Computed values

Compound & Case & Functional & Remark & Result \\
\hline
C2H2(a) → CHC(a) + H(a) on the Mo(321) facet & - & harmonic transition-state theory on RPBE//rev-vdW-DF2 & - & log10 of the forward rate constant in s⁻¹ (200 °C) 5.4; log10 of the forward rate constant in s⁻¹ (300 °C) 6.8; log10 of the forward rate constant in s⁻¹ (400 °C) 7.9; log10 of the backward rate constant in s⁻¹ (300 °C, per site at unit coverages) 4.0; log10 of the reaction probability per collision from the gas (300 °C) 0.0 \\
reaction Ir(cod)(Cp)* + H* → Ir(cod)* + CpH* on Ir(211) & cod: 1,5-cyclooctadiene & harmonic transition-state theory on rev-vdW-DF2 & this method missed its lab check on barriers; the path may rise further; only an estimate, as no saddle converged & log10 of the forward rate constant in s⁻¹ (200 °C, per site at unit coverages) 1.2; log10 of the forward rate constant in s⁻¹ (300 °C, per site at unit coverages) 3.2; log10 of the forward rate constant in s⁻¹ (400 °C, per site at unit coverages) 4.6; log10 of the backward rate constant in s⁻¹ (300 °C, per site at unit coverages) -25.7 \\
decomposition of surface-bound SiH2CH3 to CH3* and SiH2* on Ru/Si-terminated CsCl-type RuSi (110) & - & harmonic transition-state theory on rev-vdW-DF2 & this method missed its lab check on barriers & log10 of the forward rate constant in s⁻¹ (200 °C) -0.6; log10 of the forward rate constant in s⁻¹ (300 °C) 1.7; log10 of the forward rate constant in s⁻¹ (400 °C) 3.3; log10 of the backward rate constant in s⁻¹ (300 °C, per site at unit coverages) 9.3 \\
SiH3I_ad → SiH2I_ad + H_ad on TiSi2(021) (C49 phase, Si termination, axes b > c > a) & - & harmonic transition-state theory on RPBE//rev-vdW-DF2 & it probably has a faster way to split; further bonds break past the saddle; the reactant is unbound in this method, so this means little & log10 of the forward rate constant in s⁻¹ (200 °C) 12.0; log10 of the forward rate constant in s⁻¹ (300 °C) 12.1; log10 of the forward rate constant in s⁻¹ (400 °C) 12.1 \\
reaction Al(Me-amd)(C2H5)2* → Al(Me-amd)(C2H5)* + C2H5* on Al-terminated RuAl(100) & Me-amd: N,N'-dimethylacetamidinate & harmonic transition-state theory on optB88-vdW//rev-vdW-DF2 & the same calculation in rev-vdW-DF2 missed its lab check on barriers & log10 of the forward rate constant in s⁻¹ (200 °C) 6.8; log10 of the forward rate constant in s⁻¹ (300 °C) 7.7; log10 of the forward rate constant in s⁻¹ (400 °C) 8.4; log10 of the backward rate constant in s⁻¹ (300 °C, per site at unit coverages) 5.4; log10 of the reaction probability per collision from the gas (300 °C) 0.0 \\
HN(CH3)2(ads) → N(CH3)2(ads) + H(ads) on Si-terminated CoSi2(111) & - & harmonic transition-state theory on r2SCAN+rVV10//rev-vdW-DF2 & the same calculation in rev-vdW-DF2 missed its lab check on barriers & log10 of the forward rate constant in s⁻¹ (200 °C) 5.3; log10 of the forward rate constant in s⁻¹ (300 °C) 6.8; log10 of the forward rate constant in s⁻¹ (400 °C) 7.8; log10 of the backward rate constant in s⁻¹ (300 °C, per site at unit coverages) 5.0; log10 of the reaction probability per collision from the gas (300 °C) 0.0 \\
reaction Al(acac)(CH3)2* → Al(acac)(CH3)* + CH3* on Al/Co-terminated CoAl(110) & acac: acetylacetonate & harmonic transition-state theory on r2SCAN+rVV10//rev-vdW-DF2 & the same calculation in rev-vdW-DF2 missed its lab check on barriers; the program warned about an electronic state; the slab's lower magnetic state isn't used & log10 of the forward rate constant in s⁻¹ (200 °C) 9.7; log10 of the forward rate constant in s⁻¹ (300 °C) 10.4; log10 of the forward rate constant in s⁻¹ (400 °C) 10.9; log10 of the backward rate constant in s⁻¹ (300 °C, per site at unit coverages) 6.1; log10 of the reaction probability per collision from the gas (300 °C) 0.0 \\
the reaction Si2H6* → SiH3SiH2* + H* on Rh(111) precovered with 9.9 Si per nm² & 1.01 nm² cell & harmonic transition-state theory on r2SCAN+rVV10//rev-vdW-DF2 & the same calculation in rev-vdW-DF2 missed its lab check on clean surfaces' barriers; the slab's lower magnetic state isn't used & log10 of the forward rate constant in s⁻¹ (200 °C) 10.8; log10 of the forward rate constant in s⁻¹ (300 °C) 11.0; log10 of the forward rate constant in s⁻¹ (400 °C) 11.1; log10 of the backward rate constant in s⁻¹ (300 °C, per site at unit coverages) -0.4; log10 of the reaction probability per collision from the gas (300 °C) -0.9 \\
the reaction CH3NCCH* + O* → CH2NCCH* + OH* on Ru(10-11) & - & harmonic transition-state theory on rev-vdW-DF2 & this method missed its lab check on barriers & log10 of the forward rate constant in s⁻¹ (200 °C, per site at unit coverages) -3.4; log10 of the forward rate constant in s⁻¹ (300 °C, per site at unit coverages) -0.7; log10 of the forward rate constant in s⁻¹ (400 °C, per site at unit coverages) 1.3; log10 of the backward rate constant in s⁻¹ (300 °C, per site at unit coverages) 4.7 \\
CH3NCH* → CH3NC* + H* on Al/Rh-terminated RhAl(110) & - & harmonic transition-state theory on r2SCAN+rVV10//rev-vdW-DF2 & the same calculation in rev-vdW-DF2 missed its lab check on barriers; a much lower path may exist & log10 of the forward rate constant in s⁻¹ (200 °C) 3.2; log10 of the forward rate constant in s⁻¹ (300 °C) 5.1; log10 of the forward rate constant in s⁻¹ (400 °C) 6.5; log10 of the backward rate constant in s⁻¹ (300 °C, per site at unit coverages) 1.6 \\
the reaction MoOCl* → MoO* + Cl* on Si-terminated hexagonal MoSi2(10-11) & - & harmonic transition-state theory on optB88-vdW//rev-vdW-DF2 & the same calculation in rev-vdW-DF2 missed its lab check on barriers & log10 of the forward rate constant in s⁻¹ (200 °C) 2.7; log10 of the forward rate constant in s⁻¹ (300 °C) 4.5; log10 of the forward rate constant in s⁻¹ (400 °C) 5.7; log10 of the backward rate constant in s⁻¹ (300 °C, per site at unit coverages) 7.0 \\
CHCHCHCHC* → CHCHCH* + CHC* on Al/Ir-terminated IrAl(110) & - & harmonic transition-state theory on r2SCAN+rVV10//rev-vdW-DF2 & the same calculation in rev-vdW-DF2 missed its lab check on barriers & log10 of the forward rate constant in s⁻¹ (200 °C) 3.8; log10 of the forward rate constant in s⁻¹ (300 °C) 5.6; log10 of the forward rate constant in s⁻¹ (400 °C) 6.9; log10 of the backward rate constant in s⁻¹ (300 °C, per site at unit coverages) 2.2 \\
dissociation step Al(N(CH3)2)3Cl(ad) → Al(N(CH3)2)3(ad) + Cl(ad) on the Al/Ni-terminated NiAl(110) slab & - & harmonic transition-state theory on r2SCAN+rVV10//rev-vdW-DF2 & the same calculation in rev-vdW-DF2 missed its lab check on barriers & log10 of the forward rate constant in s⁻¹ (200 °C) 7.2; log10 of the forward rate constant in s⁻¹ (300 °C) 8.4; log10 of the forward rate constant in s⁻¹ (400 °C) 9.3; log10 of the backward rate constant in s⁻¹ (300 °C, per site at unit coverages) 3.9 \\
surface reaction Cu(CH3CH(CH3)NC(CH3)NC(CH3)CH3)_ads → Cu_ads + CH3CH(CH3)NC(CH3)NC(CH3)CH3_ads on Cu(111) & - & harmonic transition-state theory on optB88-vdW//rev-vdW-DF2 & the same calculation in rev-vdW-DF2 missed its lab check on barriers & log10 of the forward rate constant in s⁻¹ (200 °C) -1.4; log10 of the forward rate constant in s⁻¹ (300 °C) 0.6; log10 of the forward rate constant in s⁻¹ (400 °C) 2.1; log10 of the backward rate constant in s⁻¹ (300 °C, per site at unit coverages) 10.3 \\
TiNF* dissociation into TiF* and N* on the N/Ti-terminated TiN(100) surface & - & harmonic transition-state theory on r2SCAN+rVV10//rev-vdW-DF2 & the same calculation in rev-vdW-DF2 missed its lab check on barriers & log10 of the forward rate constant in s⁻¹ (200 °C) -20.4; log10 of the forward rate constant in s⁻¹ (300 °C) -14.6; log10 of the forward rate constant in s⁻¹ (400 °C) -10.6; log10 of the backward rate constant in s⁻¹ (300 °C, per site at unit coverages) 12.9 \\
reaction Hf(N(CH3)2)N* → HfN* + N(CH3)2* on Hf/N-terminated HfN(100) & - & harmonic transition-state theory on RPBE//rev-vdW-DF2 & the program warned about an electronic state & log10 of the forward rate constant in s⁻¹ (200 °C) 4.0; log10 of the forward rate constant in s⁻¹ (300 °C) 5.6; log10 of the forward rate constant in s⁻¹ (400 °C) 6.6; log10 of the backward rate constant in s⁻¹ (300 °C, per site at unit coverages) 6.3 \\
the reaction CHNH* → CH* + NH* on Mo/N-terminated β-Mo2N(001) & - & harmonic transition-state theory on r2SCAN+rVV10//rev-vdW-DF2 & the same calculation in rev-vdW-DF2 missed its lab check on barriers & log10 of the forward rate constant in s⁻¹ (200 °C) -4.4; log10 of the forward rate constant in s⁻¹ (300 °C) -1.3; log10 of the forward rate constant in s⁻¹ (400 °C) 0.9; log10 of the backward rate constant in s⁻¹ (300 °C, per site at unit coverages) -9.4 \\
Ni(acac)2 → Ni(acac) + acac (all species adsorbed on Ni(111)) & acac: acetylacetonate & harmonic transition-state theory on rev-vdW-DF2 & this method missed its lab check on barriers; close to its periodic image, so may depend on the cell's size; no saddle, and the path may rise further & log10 of the forward rate constant in s⁻¹ (200 °C) 7.4; log10 of the forward rate constant in s⁻¹ (300 °C) 8.6; log10 of the forward rate constant in s⁻¹ (400 °C) 9.4; log10 of the backward rate constant in s⁻¹ (300 °C, per site at unit coverages) 9.7; log10 of the reaction probability per collision from the gas (300 °C) 0.0 \\
reaction ring-C6* → chain-C6* on Ni-terminated δ-Ni2Si(100) (axes b < a < c) & chain-C6: a chain of bare carbon atoms, ring-C6: a ring of bare carbon atoms & harmonic transition-state theory on RPBE//rev-vdW-DF2 & - & log10 of the forward rate constant in s⁻¹ (200 °C) 10.4; log10 of the forward rate constant in s⁻¹ (300 °C) 10.9; log10 of the forward rate constant in s⁻¹ (400 °C) 11.3; log10 of the backward rate constant in s⁻¹ (300 °C) -7.1 \\
reaction AlH3(N(CH3)3)* → AlH2(N(CH3)3)* + H* on Al-terminated θ-CuAl2(001) precovered with 2.2 acac per nm² & 1.83 nm² cell, acac: acetylacetonate & harmonic transition-state theory on rev-vdW-DF2 & this method missed its lab check on clean surfaces' barriers; the surface itself rearranges; the layer rearranges into a higher form than its reference, and a lower one may exist; the layer has a lower arrangement that the search missed; the barrier may be too high, as the path starts above the reactants' lowest state; may be too fast, as any rise to the separated fragments isn't counted & log10 of the forward rate constant in s⁻¹ (200 °C) 0.1; log10 of the forward rate constant in s⁻¹ (300 °C) 2.4; log10 of the forward rate constant in s⁻¹ (400 °C) 4.0 \\
conversion of adsorbed Ti(N(CH3)2)2Cl2 and AlH3 species into adsorbed Ti(N(CH3)2)2Cl and AlH3Cl species on Al3Ti(110) with Al termination & - & harmonic transition-state theory on RPBE//rev-vdW-DF2 & - & log10 of the forward rate constant in s⁻¹ (200 °C, per site at unit coverages) 5.4; log10 of the forward rate constant in s⁻¹ (300 °C, per site at unit coverages) 6.8; log10 of the forward rate constant in s⁻¹ (400 °C, per site at unit coverages) 7.7; log10 of the backward rate constant in s⁻¹ (300 °C, per site at unit coverages) 2.6 \\
reaction ring-C6* → chain-C6* on Si-terminated MnP-type RhSi(011) (axes b < a < c) & chain-C6: a chain of bare carbon atoms, ring-C6: a ring of bare carbon atoms & harmonic transition-state theory on RPBE//rev-vdW-DF2 & - & log10 of the forward rate constant in s⁻¹ (200 °C) 7.0; log10 of the forward rate constant in s⁻¹ (300 °C) 8.2; log10 of the forward rate constant in s⁻¹ (400 °C) 9.0; log10 of the backward rate constant in s⁻¹ (300 °C) -3.2 \\
AlBrI3(ads) → AlI3(ads) + Br(ads) on Al-terminated Al3Ta(110) & - & harmonic transition-state theory on RPBE//rev-vdW-DF2 & a bond is so stretched that an adsorbate may be little more than its pieces & log10 of the forward rate constant in s⁻¹ (200 °C) 11.8; log10 of the forward rate constant in s⁻¹ (300 °C) 11.9; log10 of the forward rate constant in s⁻¹ (400 °C) 11.9 \\
elementary step CCC* → C2* + C* on NiSi2(111) with Si termination & - & harmonic transition-state theory on RPBE//rev-vdW-DF2 & the surface itself rearranges & log10 of the forward rate constant in s⁻¹ (200 °C) -7.1; log10 of the forward rate constant in s⁻¹ (300 °C) -3.6; log10 of the forward rate constant in s⁻¹ (400 °C) -1.2; log10 of the backward rate constant in s⁻¹ (300 °C, per site at unit coverages) 4.1 \\
SiClN(CH3)2(ads) → SiN(CH3)2(ads) + Cl(ads) on Si-terminated Mo5Si3(110) & - & harmonic transition-state theory on optB88-vdW//rev-vdW-DF2 & the same calculation in rev-vdW-DF2 missed its lab check on barriers & log10 of the forward rate constant in s⁻¹ (200 °C) 7.1; log10 of the forward rate constant in s⁻¹ (300 °C) 8.1; log10 of the forward rate constant in s⁻¹ (400 °C) 8.8; log10 of the backward rate constant in s⁻¹ (300 °C, per site at unit coverages) 4.0 \\
CH3CH2CH2CH3* → CH3CH2CH2CH2* + H* on Ni/Si-terminated NiSi(111) & - & harmonic transition-state theory on optB88-vdW//rev-vdW-DF2 & the same calculation in rev-vdW-DF2 missed its lab check on barriers & log10 of the forward rate constant in s⁻¹ (200 °C) -1.3; log10 of the forward rate constant in s⁻¹ (300 °C) 0.9; log10 of the forward rate constant in s⁻¹ (400 °C) 2.5; log10 of the backward rate constant in s⁻¹ (300 °C, per site at unit coverages) -5.7; log10 of the reaction probability per collision from the gas (300 °C) -10.2 \\
SiClF2(ads) → SiF2(ads) + Cl(ads) on Si-terminated NbSi2(10-12) & - & harmonic transition-state theory on rev-vdW-DF2 & this method missed its lab check on barriers & log10 of the forward rate constant in s⁻¹ (200 °C) 10.9; log10 of the forward rate constant in s⁻¹ (300 °C) 11.2; log10 of the forward rate constant in s⁻¹ (400 °C) 11.4; log10 of the backward rate constant in s⁻¹ (300 °C, per site at unit coverages) 8.5 \\
scission of TiF4* into TiF3* and F* on γ-TiAl(110) terminated by Al & - & harmonic transition-state theory on RPBE//rev-vdW-DF2 & - & log10 of the forward rate constant in s⁻¹ (200 °C) 3.0; log10 of the forward rate constant in s⁻¹ (300 °C) 4.8; log10 of the forward rate constant in s⁻¹ (400 °C) 6.1; log10 of the reaction probability per collision from the gas (300 °C) -0.5 \\
dissociation of adsorbed SiH3I into SiH2I* and H* on Si-terminated t-WSi2(112) (tetragonal) & - & harmonic transition-state theory on optB88-vdW//rev-vdW-DF2 & the same calculation in rev-vdW-DF2 missed its lab check on barriers; DFT didn't follow the whole path & log10 of the forward rate constant in s⁻¹ (200 °C) 9.3; log10 of the forward rate constant in s⁻¹ (300 °C) 9.8; log10 of the forward rate constant in s⁻¹ (400 °C) 10.1; log10 of the backward rate constant in s⁻¹ (300 °C, per site at unit coverages) 0.2; log10 of the reaction probability per collision from the gas (300 °C) -1.4 \\
bond scission of adsorbed SiI3OCH3 that gives CH3O* and SiI3* on the Si-terminated (10-12) surface of TaSi2 & - & harmonic transition-state theory on RPBE//rev-vdW-DF2 & the path may rise further; only an estimate, as no saddle converged; further bonds break past the saddle; the reactant is unbound in this method, so this means little & log10 of the forward rate constant in s⁻¹ (200 °C) 6.5; log10 of the forward rate constant in s⁻¹ (300 °C) 7.4; log10 of the forward rate constant in s⁻¹ (400 °C) 8.1 \\
CH3CC_ad → CH2CC_ad + H_ad on PtSi (011) (Si-terminated, axes b < a < c) & - & harmonic transition-state theory on r2SCAN+rVV10//rev-vdW-DF2 & the same calculation in rev-vdW-DF2 missed its lab check on barriers & log10 of the forward rate constant in s⁻¹ (200 °C) 0.3; log10 of the forward rate constant in s⁻¹ (300 °C) 2.3; log10 of the forward rate constant in s⁻¹ (400 °C) 3.8; log10 of the backward rate constant in s⁻¹ (300 °C, per site at unit coverages) -1.2 \\
CH3O_ad → CH3_ad + O_ad on IrSi (011) (Si-terminated, axes b < a < c) & - & harmonic transition-state theory on RPBE//rev-vdW-DF2 & - & log10 of the forward rate constant in s⁻¹ (200 °C) -12.4; log10 of the forward rate constant in s⁻¹ (300 °C) -8.1; log10 of the forward rate constant in s⁻¹ (400 °C) -5.1; log10 of the backward rate constant in s⁻¹ (300 °C, per site at unit coverages) -6.8 \\